First-principles data

## Ta at the Σ13 (314̄0)[0001] symmetric tilt grain boundary in hcp Ru, solute on the Ru site 0.7 Å away from the interface plane, boundary area of 0.83 nm² per solute atom
DFT-r2SCAN results
remark: this method missed its lab check
segregation energy relative to a substitutional site in bulk Ru (negative = favorable segregation): -0.48 eV